compound; system; functional; remark; minimum segregation energy over all sites, relative to a substitutional site in bulk NiSi (negative if bound) [eV]
MnP-type NiSi with C substituted on Si sites at the (011) twin boundary; 1 solute atom per 0.66 nm²; r²SCAN; not checked against measurements; -0.35